Computed values

[DFT-r2SCAN] hexagonal AuCu₂Mg₃Y₃(10-10) surface [P-62m], 19.2 Å film: mean nearest-neighbour (NN) spacing = 2.821 angstrom, film thickness measured between the outermost atomic centers = 17.89 angstrom, closest atom–atom distance = 2.678 angstrom